Simulation summary

With r2SCAN+rVV10, we obtain for NaInSe₂(10-11) (R-3m) on a Sm₂O₂Te(101) (I4/mmm) substrate a work of separation of 0.867 J/m², a shortest distance across of 2.25 Å and an interface dipole of 0.621 eV.
Calculations on Mg(10-11) (P6₃/mmc) on a CuTe(001) (Pmmn) substrate with r2SCAN+rVV10 yield a work of separation of 0.826 J/m², a shortest distance across of 2.89 Å and a contact potential of -0.849 eV.
Calculations on Im-3m Nb(110) on Fddd Ag2SeO4(011) with r2SCAN+rVV10 with HSE06 band edges (remark: this method failed a lab check: a barrier's change between two metals on one substrate) yield an electron barrier of 0.307 eV and a hole barrier of 1.73 eV.
With r2SCAN+rVV10, we obtain for Mo0.75W0.25Se2 on PtSe2 a binding energy of 15.9 meV/Å², a spacing of 3.50 Å and an interface dipole of -0.0470 eV.
Calculations on Ac₂O₃(0001) (P-3m1) on a SiO₂(110) (I-42d) substrate, fit 2 with r2SCAN+rVV10 yield a shortest distance across of 1.59 Å.
Calculations on F-43m CdS(110) on Cmcm CaPtO3(110) with r2SCAN+rVV10 yield a work of separation of 1.12 J/m², a shortest distance across of 2.13 Å and an interface dipole of -0.427 eV.
With r2SCAN+rVV10 with HSE06 band edges, we obtain for Ta₂Ni(101) (I4/mcm) deposited on HfO₂(110) (Fm-3m) (remark: this method failed a lab check: a barrier's change between two metals on one substrate) an electron barrier of 1.45 eV and a hole barrier of 3.98 eV.
With r²SCAN, we obtain for the MoSi₂/Ga₂AsP(001) interface an interface energy of 1.85 J/m².